We ran r²SCAN on MgZn3Se3Te (P3m1) (-1% biaxial strain in the (11-20) plane) and found that its mean atomic volume is 24.8 A^3/atom.
When Ti3Mg5 (Pmmm, orthorhombic) (lattice fixed to that of Ti3In5) is calculated with GGA-PBEsol, the mean density of states in a window of roughly ±0.2 eV centred on E_F is 1.038 states/eV per atom, the spin polarization near the Fermi level is -7.08 % and the maximum site-projected spin moment is 0.547 μ_B.